Within r2SCAN+rVV10, TiTaTe4 in P-31m is found to have a formation enthalpy of -0.61 eV/atom.